wurtzite GaN in P6_3mc, Li on the Ga site complexed with Fe on the Ga site, charge -1, spin 3, about Cs symmetry, nucleus: Fe with 4 N at 1.88 to 2.00 Å, part of the defect and with the most spin; PBEsol on HSE06 geometries (remark: transition-metal guests' couplings missed their lab check; a state with opposed spins is lower; not HSE06's ground state; not a gapped ground state in this method; the orbital term is left out, and may be large); isotropic ⁵⁷Fe hyperfine coupling a -8.73 MHz; axial ⁵⁷Fe hyperfine coupling b (A∥ = a + 2b) -0.21 MHz
monoclinic ZrO2 in P2_1/c, Ti on the Zr site complexed with Si on the Zr site, charge -1, spin 1/2, about C1 symmetry, nucleus: Zr with 7 O at 2.07 to 2.25 Å, 3.37 Å from the atom with the most spin; HSE06 (remark: not checked against measurements); quadrupole coupling eQVzz/h of ⁹¹Zr -25.5 MHz; field-gradient asymmetry η 0.21
CoF2(110), reaction Co* + 2 F* + 2 Hacac(g) → Co vacancy + Co(acac)2(g) + 2 HF(g) at a top Co atom (originally bonded to 5 F), 1.25 nm² cell; RPBE//r2SCAN+rVV10 (remark: r2SCAN+rVV10 missed its lab check on which materials etch; another spin state is close in energy; its electronic state is in doubt); overall reaction energy per atom removed 0.90 eV
loss of one H atom from adsorbed Hf(NH2)Cl2 to the Hf/N-terminated HfN(100) surface, leaving Hf(NH)Cl2* and H*; rev-vdW-DF2 (remark: this method missed its lab check; the barrier may be too low, as DFT didn't follow the whole path); activation barrier from the adsorbed reactant 0.65 eV
HCOOH* on Rh(100); rev-vdW-DF2; zero-point energy change on adsorption 0.01 eV; net Bader charge on the adsorbate -0.02 e; work function change on adsorption (one adsorbate per 1.16 nm²) -0.57 eV; highest harmonic wavenumber of the adsorbate 3009 cm-1
gas-phase dissociative electron attachment e⁻ + Ti(NCO)(NMe2)3 → Ti(NCO)(NMe2)2⁻ + NMe2; B2GP-PLYP-D3(BJ)//ωB97X-D3(BJ) (remark: not checked against measurements); thermochemical threshold energy at 0 K 3.10 eV
rutile GeO2 in P4_2/mnm, Tc on the Ge site, charge +2, spin 1/2, about D2h symmetry, nucleus: Ge with 6 O at 1.85 to 1.99 Å, 3.5 Å from the atom with the most spin, mean of 4 alike; r2SCAN on HSE06 geometries; net spin on the atom (in its Voronoi cell) 0.004 electrons
amorphous SiO2 with 4.1 OH per nm², band of the bend of OH bonded to Si (mixed with the Si-O stretch of OH bonded to Si; motion of the slab's own bonds; the 2nd highest in wavenumber of 3 such; one mode per cell) at the reacting site before the step O-H* + O-Si(nPr)Cl2* → (O)2Si(nPr)Cl* + HCl (earlier: Si(nPr)Cl3 binds at O-H and loses Cl as HCl), 1.5 nm² cell; r2SCAN+rVV10 (remark: one small patch, and a learned potential made the glass); share of the named motion in the band 47 %
WO3 in non-crystalline form, reaction W-O + H2O → W-OH + H-O of one molecule with one W-O bond, product of attack on a representative 1.83 Å W–O bond, attacked W initially coordinated by 6 O, leaving O by 2 W at 112° to that bond; r2SCAN+rVV10 (remark: a learned potential made the glass; its cells are open ones, with large voids; the attacked bond doesn't fully break); distance from the attacked W to the leaving O 2.02 Å; distance from the attacked W to the molecule's O 1.90 Å; distance from the molecule's O to the transferred H 2.42 Å; distance from the leaving O to the transferred H 0.98 Å
N diffusion along the coherent interface of Ir(111) with Ru(0001), matched at 1:1 surface cells, rotated by 0°, Ru strained by 0.5% and 0.5%; r2SCAN (remark: this method missed its lab check; an idealized interface); migration barrier of the interstitial N (along [-101]) 1.68 eV; migration barrier of the interstitial N (along [1-21]) 1.68 eV
CH3C(CH3)NCCH2/NiSi(010) (Ni/Si-terminated, axis convention b < a < c); rev-vdW-DF2; shortest bond from adsorbate C to surface Si 1.94 Å; longest C-C bond length within the adsorbate 1.54 Å; longest C-N bond length within the adsorbate 1.47 Å
gaseous AlH3(PMe3), name: trihydrido(trimethylphosphine)aluminium; G0W0@ωB97X-D3(BJ)//ωB97X-D3(BJ) (remark: not checked against measurements); binding energy of occupied level 2 (counted from the highest, with levels of like energy grouped) 10.0 eV; binding energy of occupied level 3 (counted from the highest, with levels of like energy grouped) 12.8 eV; binding energy of occupied level 4 (counted from the highest, with levels of like energy grouped) 13.6 eV; binding energy of occupied level 5 (counted from the highest, with levels of like energy grouped) 14.6 eV; binding energy of occupied level 6 (counted from the highest, with levels of like energy grouped) 15.0 eV; binding energy of occupied level 7 (counted from the highest, with levels of like energy grouped) 15.7 eV
gas-phase ligand-exchange reaction RhCl3 + Ga(CH3)3 → Rh(CH3)Cl2 + Ga(CH3)2Cl; ωB97X-D3(BJ); Ga-C distance (reacting bond in the second reactant) 1.97 Å; Ga-C Mayer bond order (reacting bond in the second reactant) 1.03; Hirshfeld charge on the Ga in the second reactant 0.52 e
hydroxylated α-Al2O3(0001) (15.3 bridging OH/nm²), band of the O-H stretch of OH bonded to two Al (one mode per cell) at the reacting site after the step O-H* + Ru(EtCp)2 → O-Ru(EtCp)* + EtCpH, cell area 1.4 nm²; r2SCAN+rVV10 (remark: such values missed their lab check in r2SCAN+rVV10; the product may have lower forms); harmonic wavenumber 3807 cm-1; anharmonic wavenumber (Morse estimate) 3620 cm-1; harmonic wavenumber with D in place of H 2770 cm-1
antipolar o-Hf0.5Zr0.5O2 (Pbca) with 3.12% Sr cation substitution compensated by 1.56% vacancies on the O sublattice, in-plane lattice fixed to the polar phase's (001) plane at -3% biaxial strain, most stable orientation of this phase, one Zr16Hf15SrO63 special quasirandom structure; r2SCAN+rVV10 (remark: not checked against measurements); computed band gap (counting any defect levels) 4.5 eV
O2 dissociation (O2* → 2 O*) on Ir(111) with 1.9 preadsorbed Cp ligands per nm², surface cell area 1.61 nm²; optB88-vdW//rev-vdW-DF2 (remark: the same calculation in rev-vdW-DF2 missed its lab check on clean surfaces' barriers; the layer has a lower arrangement that the search missed); reverse activation barrier from the separately adsorbed products 2.27 eV
initially bare Al(100), after adsorbing 18.9 S per nm², reaction 1/2 S2(g) → S(surface), 1.27 nm² cell; r2SCAN+rVV10 (remark: this method missed its lab check; a rebuilt layer, which a real surface needn't reach); mean reaction energy (from zero up to this coverage) -2.70 eV; mean reaction energy (from 12.6 per nm² up to this coverage) -2.76 eV
transition state in the aqueous oxidation of the Si-Si bond of SiH(OSiH3)(SiH3)-SiH3 (a cluster model of silicon's native oxide) by ClO⁻, 3 further explicit waters, etchant at 1 mol/L, one-step oxidation; at this point: 2 Si-O bonds form, Si-Si breaks and O-Cl breaks; ωB97M-V/SMD//B3LYP-D4; Si-Si Wiberg bond order (bond to the leaving group) 0.93; intrinsic atomic orbital charge on the central Si 0.76 e; intrinsic atomic orbital charge on the leaving Si 0.33 e; Si-O Wiberg bond order (forming bond) 0.17
Cl substituting for Si at the coincidence interface of tetragonal MoSi2(110) with bcc Ta(110), one solute atom per 1.06 nm², matched at 3:7 surface cells, rotated by 24.7°, Ta strained by 1.4% and -3.1%; PBEsol (remark: the same calculation in r2SCAN missed its lab check; an idealized interface, with no sites tried inside the Ta; the conductor would break within itself first); Rice-Wang change in the work of separation per solute atom (negative if embrittling) (solute on the Ta fracture surface) -3.98 eV
Ba/Ta co-substituted Pca2₁ Hf0.5Zr0.5O2 (Ba on 3.12% of cation sites, Ta on 6.25% of cation sites), cell relaxed to zero stress, single Zr15Hf14Ta2BaO64 SQS, all units switched together via the tetragonal structure; r2SCAN (remark: not checked against measurements); energy of the reversed state relative to the start, with the dopants left in place -8.1 meV per formula unit; spontaneous polarization (half the charge switched along c) 51.6 μC/cm²
interstitially incorporated K in amorphous Ta39Al14N47, relaxation started from the biggest holes in the network, averaged over sites; r2SCAN (remark: a learned potential made the glass); Bader charge of K (at the easiest hop's saddle) 0.66 e; Bader volume of K (at the easiest hop's saddle) 14.7 Å³; magnetic moment of K (at the easiest hop's saddle) 0 μB; distance from K to its nearest atom (at the easiest hop's saddle) 2.47 Å
cubic SiC in F-43m, Ti dopant on the Si sublattice at the C-core Lomer dislocation (pure edge), Burgers vector 1/2⟨110⟩, line along ⟨110⟩, glide plane (001), core structure: 5/7 ring, one defect per 12.3 Å of line; HSE06 on r2SCAN geometries (remark: the same calculation in r2SCAN missed its lab check in Si; the crystal between the cell's cores is strongly sheared); binding energy to the dislocation (positive if they attract, charge 0) 1.30 eV
the reactant complex of the gas-phase protolysis Ni(tmeda)ClF + HF → Ni(tmeda)F2 + HCl, triplet; tmeda: tetramethylethylenediamine; PW6B95-D3(BJ)//ωB97X-D3(BJ) (remark: not checked against measurements); enthalpy at 298 K relative to the separated reactants -71.6 kJ/mol
oxidative addition Rh(acac)(cod)(g) + CH3OH(g) → RhH(CH3O)(acac)(cod)(g), acac: acetylacetonate, cod: 1,5-cyclooctadiene; r2SCAN-D4//ωB97X-D3(BJ) (remark: the same calculation in ωB97M-V missed its lab check on transition metals' reaction enthalpies; a species has a lower, rearranged form); reaction enthalpy at 298 K 66.7 kJ/mol